Q: What does DFT (r2SCAN) give for an O atom (bonded to 2 In and 1 Ga; 3.86 Å from the defect) at interstitial H (charge -1; as a hydroxyl; nearest metals Zn at 2.3 Å, In at 2.5 Å, In at 2.6 Å, In at 2.7 Å and In at 2.9 Å) in amorphous phase of InGaZnO4 (270 K/ps quench) (remark: such values missed their lab check; a learned potential made the glass; metals trap two of the electrons, and in HSE06 such forms are almost never as stable as charge +1)?
A: The ¹⁷O QCC (C_Q) is 4.89 MHz and the asymmetry ηQ of the quadrupole coupling tensor is 0.75.